Relaxed structures from a DFT study of an ordered monolayer of the amine C6H7N (R-NH2 → RNH2*, R = phenyl) on bare AlN(10-10)

They can include metastable forms, forms that only their symmetry keeps from distorting, and reference structures, such as a clean host or a free molecule. Many lattices were held, and may come from another functional. Learned potentials proposed many of the starting structures, and made any amorphous part.

A slab (24 Al, 12 C, 14 H and 26 N atoms), relaxed in rev-vdW-DF2 with the first 24 atoms held:
76
Lattice="8.2133 4.3864 0 -2.3426 4.3864 0 0 0 36" pbc="T T F"
N 0.482 2.393 1
N 3.22 3.856 1
N 5.958 5.318 1
Al 1.306 0.851 1.201
Al 4.044 2.313 1.201
Al 6.782 3.775 1.201
Al -1.162 2.178 1.763
Al 1.576 3.64 1.763
N -2.057 3.853 1.84
Al 4.313 5.102 1.763
N 0.681 5.315 1.84
N 3.419 6.777 1.84
N -0.898 1.683 3.64
N 1.839 3.146 3.64
N 4.577 4.608 3.64
Al -0.01 0.019 3.68
Al 2.728 1.481 3.68
Al 5.466 2.944 3.68
Al 0.197 2.927 4.512
Al 2.935 4.389 4.512
N -0.699 4.605 4.535
Al 5.672 5.851 4.512
N 2.039 6.067 4.535
N 4.776 7.529 4.535
Al 1.363 0.743 6.339
Al 4.1 2.2 6.349
N 0.47 2.418 6.335
Al 6.837 3.667 6.341
N 3.205 3.88 6.337
N 5.951 5.348 6.338
Al -1.165 2.204 7.248
Al 1.559 3.665 7.244
N -2.07 3.877 7.241
Al 4.3 5.133 7.231
N 0.651 5.334 7.237
N 3.41 6.81 7.231
Al 8.201 4.407 9.021
N 4.585 4.609 9.046
Al 2.77 1.489 9.056
N -0.872 1.697 9.069
Al 5.418 2.908 9.052
N 1.845 3.143 9.067
Al 2.9 4.485 9.845
N -0.701 4.577 9.9
Al 5.692 5.838 9.941
N 2.026 6.063 9.885
N 4.787 7.494 9.868
Al 0.228 2.935 10.014
H 4.569 7.839 10.819
H -0.881 4.93 10.854
N 0.784 2.541 11.749
N 6.014 5.237 11.657
H 3.383 5.825 11.67
H 1.79 2.34 11.784
H 6.955 5.261 12.056
C 3.703 5.058 12.386
C 5.085 4.797 12.573
H -1.597 3.48 12.659
C 0.268 2.439 13.046
H 1.718 4.946 13.221
C -0.992 2.958 13.407
C 2.769 4.68 13.367
C 5.474 4.101 13.738
H 1.994 1.378 13.796
H 6.536 3.887 13.887
C 1.012 1.788 14.051
C 3.176 4.027 14.524
C -1.482 2.8 14.703
C 4.54 3.737 14.695
H 5.75 7.59 14.959
H 2.45 3.751 15.288
C 0.53 1.659 15.35
H 4.876 3.217 15.597
C -0.729 2.16 15.688
H 1.141 1.146 16.097
H 7.092 6.435 16.701

A slab (24 Al, 12 C, 14 H and 26 N atoms), relaxed in rev-vdW-DF2 with the first 24 atoms held:
76
Lattice="-7.8182 1.4622 0 -0.3952 -5.8486 0 0 0 36" pbc="T T F"
N -2.651 -4.917 1
N -7.731 -1.993 1
N -4.993 -0.531 1
Al -6.907 -3.536 1.201
Al -4.17 -2.074 1.201
Al -1.432 -0.612 1.201
Al -1.557 -3.671 1.763
N -5.19 -3.458 1.84
N -2.452 -1.996 1.84
Al -6.638 -0.746 1.763
Al -3.9 0.716 1.763
N -7.532 0.928 1.84
N -1.293 -4.165 3.64
N -6.374 -1.241 3.64
N -3.636 0.221 3.64
Al -0.405 -5.829 3.68
Al -5.485 -2.905 3.68
Al -2.747 -1.443 3.68
Al -2.936 -4.384 4.512
N -6.57 -4.168 4.535
Al -0.198 -2.921 4.512
N -3.832 -2.706 4.535
N -1.094 -1.244 4.535
Al -5.279 0.003 4.512
N -2.662 -4.894 6.337
Al -6.85 -3.647 6.346
Al -4.105 -2.175 6.339
N -7.753 -1.973 6.34
Al -1.378 -0.722 6.34
N -5.005 -0.502 6.331
Al -4.308 -5.101 7.237
N -5.188 -3.424 7.209
Al -6.658 -0.714 7.228
N -7.568 0.957 7.235
Al -1.569 -3.664 7.267
N -2.456 -1.977 7.258
Al -5.519 -2.928 9.007
Al -2.744 -1.425 9.034
N -6.376 -1.24 9.021
N -3.626 0.228 9.047
Al -8.171 -4.366 9.06
N -1.322 -4.18 9.123
N -6.561 -4.146 9.843
N -3.839 -2.69 9.88
N -1.062 -1.302 9.932
Al -5.33 0.082 9.888
Al -2.994 -4.364 10.011
Al -7.962 -1.513 9.956
H -4.107 -2.3 10.798
H -1.124 -0.985 10.91
H -6.742 -2.723 11.453
N -5.242 -0.471 11.695
N -2.997 -4.944 11.788
H -2.392 -0.096 11.85
C -7.208 -1.885 12.023
H -4.748 0.277 12.192
C -6.377 -0.765 12.386
H -4.061 -2.512 12.549
H -0.905 -4.704 12.747
C -0.4 -3.761 12.944
C -3.455 -4.553 13.043
C -4.004 -3.283 13.318
C -6.759 0.013 13.515
H -6.165 0.9 13.764
H -2.598 -0.627 13.931
C -0.726 -3.016 14.059
C -3.01 0.371 14.116
C -7.814 -0.373 14.319
C -4.491 -2.968 14.588
H -1.51 -3.345 14.742
H -4.922 -1.977 14.753
H -0.248 -1.224 15.192
C -3.879 -5.152 15.383
C -4.431 -3.891 15.635
H -3.428 -0.05 16.181
H -4.814 -3.636 16.625

A slab (24 Al, 12 C, 14 H and 26 N atoms), relaxed in rev-vdW-DF2 with the first 24 atoms held:
76
Lattice="-7.8182 1.4622 0 -0.3952 -5.8486 0 0 0 36" pbc="T T F"
N -2.651 -4.917 1
N -7.731 -1.993 1
N -4.993 -0.531 1
Al -6.907 -3.536 1.201
Al -4.17 -2.074 1.201
Al -1.432 -0.612 1.201
Al -1.557 -3.671 1.763
N -5.19 -3.458 1.84
N -2.452 -1.996 1.84
Al -6.638 -0.746 1.763
Al -3.9 0.716 1.763
N -7.532 0.928 1.84
N -1.293 -4.165 3.64
N -6.374 -1.241 3.64
N -3.636 0.221 3.64
Al -0.405 -5.829 3.68
Al -5.485 -2.905 3.68
Al -2.747 -1.443 3.68
Al -2.936 -4.384 4.512
N -6.57 -4.168 4.535
Al -0.198 -2.921 4.512
N -3.832 -2.706 4.535
N -1.094 -1.244 4.535
Al -5.279 0.003 4.512
N -2.66 -4.895 6.335
Al -6.853 -3.641 6.339
Al -4.109 -2.18 6.338
N -7.748 -1.967 6.34
Al -1.366 -0.723 6.346
N -5.017 -0.511 6.336
N -5.2 -3.438 7.228
N -2.466 -1.975 7.224
Al -3.911 0.731 7.226
N -7.537 0.969 7.244
Al -1.57 -3.65 7.258
Al -6.666 -0.718 7.253
Al -5.493 -2.898 8.998
Al -2.666 -1.43 9.034
N -3.645 0.205 9.035
N -1.305 -4.168 9.088
N -6.403 -1.259 9.071
Al -0.045 -0.011 9.068
N -3.8 -2.727 9.835
Al -2.95 -4.433 9.939
N -6.526 -4.209 9.871
N -1.099 -1.21 9.93
Al -5.281 -0.039 9.92
Al -0.276 -2.845 10.019
H -6.683 -3.86 10.828
H -3.94 -2.309 10.768
H -4.429 -3.975 11.6
H -8.127 -3.2 11.709
N -7.909 -2.199 11.703
N -4.907 -0.576 11.687
C -3.73 -4.645 12.114
H -5.421 -1.333 12.147
C -3.94 -0.05 12.48
H -2.436 -3.017 12.764
H -0.369 -1.245 12.818
C -2.81 -4.015 13.005
C -7.485 -1.821 12.972
H -6.666 -3.77 13.454
C -7.682 -0.512 13.461
C -3.531 -0.657 13.694
C -6.845 -2.753 13.823
H -4.005 -1.591 14.007
C -2.406 -4.645 14.164
C -2.592 -0.041 14.5
H -1.679 -4.175 14.828
C -7.287 -0.176 14.756
C -6.459 -2.408 15.117
H -7.469 0.838 15.119
H -2.305 -0.528 15.437
C -6.682 -1.115 15.598
H -5.972 -3.157 15.749
H -6.381 -0.836 16.61

A slab (24 Al, 12 C, 14 H and 26 N atoms), relaxed in rev-vdW-DF2 with the first 24 atoms held:
76
Lattice="-7.8182 1.4622 0 -0.3952 -5.8486 0 0 0 36" pbc="T T F"
N -2.651 -4.917 1
N -7.731 -1.993 1
N -4.993 -0.531 1
Al -6.907 -3.536 1.201
Al -4.17 -2.074 1.201
Al -1.432 -0.612 1.201
Al -1.557 -3.671 1.763
N -5.19 -3.458 1.84
N -2.452 -1.996 1.84
Al -6.638 -0.746 1.763
Al -3.9 0.716 1.763
N -7.532 0.928 1.84
N -1.293 -4.165 3.64
N -6.374 -1.241 3.64
N -3.636 0.221 3.64
Al -0.405 -5.829 3.68
Al -5.485 -2.905 3.68
Al -2.747 -1.443 3.68
Al -2.936 -4.384 4.512
N -6.57 -4.168 4.535
Al -0.198 -2.921 4.512
N -3.832 -2.706 4.535
N -1.094 -1.244 4.535
Al -5.279 0.003 4.512
N -2.652 -4.892 6.337
Al -6.855 -3.638 6.34
Al -4.113 -2.184 6.341
N -7.748 -1.963 6.339
N -5.015 -0.511 6.327
Al -1.369 -0.726 6.35
Al -4.306 -5.116 7.209
N -5.205 -3.441 7.234
N -2.472 -1.982 7.23
Al -6.662 -0.711 7.243
Al -1.561 -3.648 7.269
N -7.541 0.976 7.251
Al -5.506 -2.909 9.013
Al -2.682 -1.438 9.04
N -6.385 -1.259 9.04
N -3.629 0.216 9.004
N -1.289 -4.146 9.127
Al -0.057 -0.006 9.079
Al -2.975 -4.385 9.903
N -6.542 -4.228 9.883
N -3.837 -2.717 9.87
N -1.111 -1.219 9.917
Al -5.245 -0.058 9.897
Al -0.219 -2.81 10.02
H -3.99 -2.346 10.826
H -6.669 -4.006 10.879
H -2.2 0.092 11.489
N -4.829 -0.505 11.674
N -7.527 -1.787 11.794
C -3.231 -4.996 12.009
H -7.157 -2.723 11.974
H -5.648 -0.855 12.177
H -0.596 -0.765 12.2
H -1.605 -3.659 12.414
C -4.129 0.394 12.43
C -2.592 -3.969 12.743
C -7.632 -1.126 13.021
C -0.307 -1.271 13.123
C -5.043 -4.931 13.642
C -3.181 -3.373 13.843
H -5.591 0.519 14.024
H -6.878 -2.801 14.16
C -7.259 -1.778 14.217
C -4.39 -3.911 14.319
H -1.273 -5.5 14.418
H -2.68 -2.555 14.365
C -0.461 -0.661 14.368
H -4.831 -3.517 15.239
C -0.094 -1.32 15.545
C -7.391 -1.152 15.454
H -7.096 -1.691 16.359
H -0.217 -0.834 16.516

A slab (16 Al, 6 C, 7 H and 17 N atoms), relaxed in rev-vdW-DF2 with the first 16 atoms held:
46
Lattice="5.4756 2.9243 0 -2.3426 4.3864 0 0 0 36" pbc="T T F"
N 0.482 2.393 1
N 3.22 3.856 1
Al 1.306 0.851 1.201
Al 4.044 2.313 1.201
Al -1.162 2.178 1.763
Al 1.576 3.64 1.763
N -2.057 3.853 1.84
N 0.681 5.315 1.84
N -0.898 1.683 3.64
N 1.839 3.146 3.64
Al -0.01 0.019 3.68
Al 2.728 1.481 3.68
Al 0.197 2.927 4.512
Al 2.935 4.389 4.512
N -0.699 4.605 4.535
N 2.039 6.067 4.535
Al 1.363 0.743 6.342
Al 4.102 2.198 6.348
N 0.474 2.42 6.334
N 3.207 3.878 6.337
Al -1.173 2.208 7.227
Al 1.563 3.667 7.242
N -2.064 3.882 7.23
N 0.657 5.335 7.236
N -0.881 1.68 9.04
Al 5.425 2.903 9.048
N 1.856 3.14 9.078
Al 0.437 5.87 9.057
Al 2.918 4.481 9.845
Al 0.211 2.914 9.935
N -0.688 4.565 9.87
N 2.036 6.057 9.887
H -0.867 4.872 10.836
N 0.464 2.318 11.7
H 3.314 5.705 11.748
H 1.418 2.19 12.048
C 3.63 4.766 12.222
C -0.453 1.605 12.42
H 1.619 4.362 12.876
C 2.671 4.086 12.992
C -0.088 0.63 13.381
H -1.368 4.806 13.55
C 3.049 3.108 13.907
C 4.421 2.864 14.099
H 2.303 2.576 14.501
H 2.395 6.496 14.824

A slab (16 Al, 6 C, 7 H and 17 N atoms), relaxed in rev-vdW-DF2 with the first 16 atoms held:
46
Lattice="-5.0804 2.9243 0 -0.3952 -5.8486 0 0 0 36" pbc="T T F"
N -4.994 -0.531 1
N -2.256 0.931 1
Al -4.17 -2.074 1.201
Al -1.432 -0.612 1.201
Al -1.557 -3.671 1.763
N -2.452 -1.996 1.84
Al -3.9 0.716 1.763
N -4.794 2.39 1.84
N -1.293 -4.165 3.64
N -3.636 0.221 3.64
Al -0.405 -5.829 3.68
Al -2.747 -1.443 3.68
Al -2.936 -4.384 4.512
Al -0.198 -2.921 4.512
N -3.832 -2.706 4.535
N -1.094 -1.244 4.535
Al -4.116 -2.176 6.335
N -5.01 -0.499 6.336
N -2.262 0.95 6.338
Al -1.37 -0.729 6.353
N -2.48 -1.988 7.223
Al -3.914 0.75 7.229
N -4.796 2.433 7.237
Al -1.566 -3.65 7.25
Al -2.715 -1.448 9.023
N -3.636 0.214 9.03
N -1.272 -4.157 9.1
Al -0.036 -0.01 9.059
N -1.121 -1.225 9.841
N -3.807 -2.752 9.928
Al -0.22 -2.8 9.907
Al -2.529 1.418 9.921
H -3.983 -2.398 10.882
H -2.203 -0.34 11.317
N -4.909 -0.049 11.769
C -2.538 0.507 11.965
H -0.709 -2.795 12.266
C -3.904 0.582 12.419
H -0.867 -5.051 12.512
C -1.899 -4.843 12.803
C -4.155 1.361 13.591
C -2.167 -4.121 13.949
H -0.111 -1.432 13.915
C -3.519 -3.931 14.32
H -1.36 -3.729 14.572
H -3.756 -3.349 15.215

A slab (40 Al, 12 C, 14 H and 42 N atoms), relaxed in rev-vdW-DF2 with the first 40 atoms held:
108
Lattice="-1.9475 10.235 0 -7.8182 1.4622 0 0 0 36" pbc="T T F"
N -2.256 0.931 1
N -7.336 3.856 1
N -4.598 5.318 1
N -1.861 6.78 1
N -6.941 9.704 1
Al -6.512 2.313 1.201
Al -3.774 3.775 1.201
Al -1.037 5.237 1.201
Al -6.117 8.161 1.201
Al -3.379 9.623 1.201
Al -1.162 2.178 1.763
N -4.794 2.39 1.84
N -2.057 3.852 1.84
Al -6.243 5.102 1.763
Al -3.505 6.564 1.763
N -7.137 6.777 1.84
N -4.399 8.239 1.84
Al -8.585 9.489 1.763
Al -5.847 10.951 1.763
N -9.48 11.163 1.84
N -0.898 1.683 3.64
N -5.979 4.608 3.64
N -3.241 6.07 3.64
N -8.321 8.994 3.64
N -5.583 10.456 3.64
Al -0.01 0.019 3.68
Al -5.09 2.944 3.68
Al -2.352 4.406 3.68
Al -7.433 7.33 3.68
Al -4.695 8.792 3.68
Al -2.541 1.465 4.512
N -6.175 1.681 4.535
N -3.437 3.143 4.535
Al -7.621 4.389 4.512
Al -4.884 5.851 4.512
N -8.517 6.067 4.535
Al -2.146 7.314 4.512
N -5.78 7.529 4.535
N -3.042 8.991 4.535
Al -7.226 10.238 4.512
N -2.257 0.959 6.327
Al -6.452 2.204 6.348
Al -3.725 3.672 6.342
N -7.338 3.885 6.346
N -4.624 5.342 6.341
N -1.879 6.791 6.323
Al -3.318 9.514 6.343
N -6.951 9.729 6.337
Al -8.79 6.58 6.352
Al -6.056 8.041 6.354
Al -3.9 0.753 7.205
Al -1.168 2.21 7.229
N -4.808 2.425 7.249
N -2.085 3.869 7.228
Al -3.527 6.59 7.227
N -7.154 6.808 7.245
N -4.402 8.272 7.232
Al -8.608 9.494 7.206
N -9.492 11.177 7.239
Al -6.256 5.141 7.279
N -0.869 1.667 9.04
Al -2.317 4.43 9.033
N -3.253 6.079 9.031
N -8.332 8.969 9.039
N -5.545 10.438 9.024
Al -7.763 1.478 9.057
Al -5.134 2.921 9.075
N -5.977 4.611 9.146
Al -7.409 7.285 9.12
Al -4.726 8.726 9.056
Al -7.257 10.308 9.675
N -3.421 3.103 9.844
Al -2.51 1.444 9.883
N -6.141 1.633 9.92
Al -7.702 4.49 9.89
N -8.549 6.074 9.898
Al -2.152 7.304 9.884
N -5.794 7.556 9.927
N -3.022 8.972 9.893
Al -4.917 5.964 9.989
H -3.564 3.292 10.844
H -3.212 9.294 10.857
H -7.39 2.688 11.54
H -3.456 4.822 11.602
N -2.272 1.134 11.733
N -4.13 5.585 11.731
H -1.441 5.807 11.68
C -1.973 6.709 12.043
C -7.859 3.536 12.069
H -3.179 1.103 12.215
C -3.4 6.647 12.218
C -1.439 2.033 12.377
H -5.943 4.455 12.52
C -9.041 9.227 12.627
H -7.947 9.192 12.555
C -7.017 4.457 12.728
C -4.028 7.751 12.849
H -5.117 7.746 12.931
C -1.921 2.957 13.334
C -1.861 8.806 13.276
C -3.27 8.785 13.375
H -2.986 2.942 13.594
C -7.528 5.387 13.626
H -9.112 11.095 13.707
C -1.076 3.886 13.933
H -3.774 9.606 13.89
H -6.869 6.116 14.101
H -1.494 4.598 14.65

A slab (40 Al, 12 C, 14 H and 42 N atoms), relaxed in rev-vdW-DF2 with the first 40 atoms held:
108
Lattice="-13.2937 -1.4621 0 -0.3952 -5.8486 0 0 0 36" pbc="T T F"
N -5.389 -6.379 1
N -13.207 -4.917 1
N -2.651 -4.917 1
N -10.469 -3.455 1
N -7.731 -1.993 1
Al -12.383 -6.46 1.201
Al -9.645 -4.998 1.201
Al -6.907 -3.536 1.201
Al -4.17 -2.074 1.201
Al -1.432 -0.612 1.201
N -10.665 -6.383 1.84
Al -4.295 -5.133 1.763
N -7.927 -4.92 1.84
Al -12.113 -3.671 1.763
Al -1.557 -3.671 1.763
N -5.19 -3.458 1.84
Al -9.376 -2.209 1.763
N -13.008 -1.996 1.84
N -2.452 -1.996 1.84
Al -6.638 -0.747 1.763
N -4.031 -5.627 3.64
N -11.849 -4.165 3.64
N -1.293 -4.165 3.64
N -9.112 -2.703 3.64
N -6.374 -1.241 3.64
Al -10.961 -5.829 3.68
Al -0.405 -5.829 3.68
Al -8.223 -4.367 3.68
Al -5.485 -2.905 3.68
Al -2.747 -1.443 3.68
N -12.045 -7.092 4.535
Al -5.674 -5.846 4.512
N -9.308 -5.63 4.535
Al -2.936 -4.384 4.512
N -6.57 -4.168 4.535
Al -10.754 -2.921 4.512
Al -0.198 -2.921 4.512
N -3.832 -2.706 4.535
Al -8.017 -1.459 4.512
N -1.094 -1.244 4.535
N -5.397 -6.353 6.34
Al -9.594 -5.105 6.34
N -13.212 -4.892 6.343
N -2.654 -4.888 6.327
Al -6.841 -3.654 6.345
N -10.494 -3.433 6.339
N -7.757 -1.984 6.328
Al -1.367 -0.718 6.349
Al -12.328 -6.573 6.351
Al -4.104 -2.185 6.356
N -10.681 -6.345 7.243
Al -4.295 -5.085 7.22
N -7.944 -4.915 7.214
Al -1.572 -3.638 7.233
N -5.208 -3.425 7.236
Al -9.408 -2.181 7.226
N -2.453 -1.958 7.237
Al -6.658 -0.743 7.203
Al -12.126 -3.647 7.266
N -13.022 -1.976 7.252
N -4.008 -5.624 9.049
Al -8.175 -4.366 9.013
N -1.29 -4.171 9.039
N -9.13 -2.731 9.027
N -6.379 -1.278 9.047
Al -13.639 -7.279 9.072
Al -11.007 -5.869 9.066
N -11.853 -4.166 9.132
Al -5.439 -2.945 9.123
Al -2.788 -1.48 9.064
Al -5.728 -5.745 9.673
N -9.268 -5.681 9.824
N -12.04 -7.084 9.946
Al -2.962 -4.303 9.926
N -6.578 -4.191 9.894
Al -0.25 -2.913 9.898
N -3.82 -2.7 9.904
Al -8.025 -1.514 9.853
N -1.086 -1.25 9.893
Al -10.782 -2.839 9.975
H -9.378 -5.299 10.77
H -1.281 -0.881 10.84
H -13.158 -5.765 11.624
N -2.53 -4.888 11.709
N -10.173 -3.486 11.706
H -9.127 -1.074 11.854
C -8.4 -1.874 12.031
H -10.526 -4.38 12.061
C -0.517 -3.537 12.106
H -3.395 -5.147 12.2
C -8.992 -3.161 12.287
H -7.114 -6.391 12.389
C -1.866 -3.93 12.433
H -12.2 -3.609 12.587
C -7.119 -1.549 12.558
C -13.216 -3.925 12.821
C -8.275 -4.035 13.147
C -6.391 -2.48 13.271
H -8.735 -4.984 13.441
C -2.495 -3.256 13.513
C -7.009 -3.706 13.598
H -5.38 -2.256 13.611
H -3.504 -3.574 13.792
C -0.608 -1.758 13.794
H -6.475 -4.42 14.233
C -1.894 -2.193 14.161
H -0.145 -0.901 14.288
H -2.432 -1.681 14.965

A slab (40 Al, 12 C, 14 H and 42 N atoms), relaxed in rev-vdW-DF2 with the first 40 atoms held:
108
Lattice="-13.2937 -1.4621 0 -0.3952 -5.8486 0 0 0 36" pbc="T T F"
N -5.389 -6.379 1
N -13.207 -4.917 1
N -2.651 -4.917 1
N -10.469 -3.455 1
N -7.731 -1.993 1
Al -12.383 -6.46 1.201
Al -9.645 -4.998 1.201
Al -6.907 -3.536 1.201
Al -4.17 -2.074 1.201
Al -1.432 -0.612 1.201
N -10.665 -6.383 1.84
Al -4.295 -5.133 1.763
N -7.927 -4.92 1.84
Al -12.113 -3.671 1.763
Al -1.557 -3.671 1.763
N -5.19 -3.458 1.84
Al -9.376 -2.209 1.763
N -13.008 -1.996 1.84
N -2.452 -1.996 1.84
Al -6.638 -0.747 1.763
N -4.031 -5.627 3.64
N -11.849 -4.165 3.64
N -1.293 -4.165 3.64
N -9.112 -2.703 3.64
N -6.374 -1.241 3.64
Al -10.961 -5.829 3.68
Al -0.405 -5.829 3.68
Al -8.223 -4.367 3.68
Al -5.485 -2.905 3.68
Al -2.747 -1.443 3.68
N -12.045 -7.092 4.535
Al -5.674 -5.846 4.512
N -9.308 -5.63 4.535
Al -2.936 -4.384 4.512
N -6.57 -4.168 4.535
Al -10.754 -2.921 4.512
Al -0.198 -2.921 4.512
N -3.832 -2.706 4.535
Al -8.017 -1.459 4.512
N -1.094 -1.244 4.535
N -5.381 -6.344 6.327
Al -9.594 -5.116 6.334
N -2.656 -4.885 6.339
N -10.492 -3.443 6.324
N -7.747 -1.975 6.343
Al -1.378 -0.719 6.348
Al -12.334 -6.573 6.351
N -13.223 -4.897 6.35
Al -6.84 -3.652 6.351
Al -4.1 -2.184 6.352
Al -7.017 -6.568 7.197
N -10.672 -6.361 7.239
Al -4.3 -5.081 7.246
N -7.956 -4.916 7.222
Al -12.128 -3.643 7.239
N -5.208 -3.415 7.231
Al -9.413 -2.196 7.202
N -13.031 -1.976 7.245
N -2.453 -1.964 7.243
Al -1.579 -3.646 7.269
Al -8.18 -4.39 9.029
N -9.141 -2.756 9.029
N -6.319 -1.212 9.042
Al -13.656 -7.301 9.07
Al -11.004 -5.879 9.056
N -4.016 -5.608 9.051
N -11.805 -4.162 9.057
N -1.291 -4.191 9.117
Al -5.433 -2.919 9.106
Al -2.805 -1.477 9.063
Al -7.984 -1.512 9.661
N -12.061 -7.075 9.915
N -9.261 -5.745 9.886
Al -5.689 -5.705 9.864
Al -13.435 -4.424 9.89
N -6.61 -4.117 9.871
N -3.827 -2.696 9.916
N -1.071 -1.324 9.877
Al -2.993 -4.299 9.988
Al -10.796 -2.82 9.962
H -1.316 -0.995 10.819
H -9.46 -5.457 10.851
N -2.8 -5.105 11.73
N -10.379 -3.534 11.686
H -5.407 -4.544 11.805
H -9.405 -3.717 11.947
H -12.946 -3.103 11.888
C -5.146 -5.575 12.083
H -1.866 -5.333 12.079
C -12.665 -4.127 12.164
C -3.762 -5.87 12.312
C -11.256 -4.361 12.318
H -7.206 -6.122 12.451
C -6.159 -6.419 12.596
H -1.374 -3.269 12.727
C -0.31 -3.509 12.796
C -10.867 -5.479 13.1
C -3.084 -1.139 13.142
H -9.799 -5.67 13.262
C -5.448 -1.729 13.29
H -2.043 -1.347 13.407
C -13.19 -6.1 13.492
C -11.811 -6.332 13.647
H -6.225 -2.408 13.645
C -4.092 -1.979 13.583
H -0.622 -5.302 13.967
H -3.828 -2.862 14.172
H -11.08 -1.355 14.216
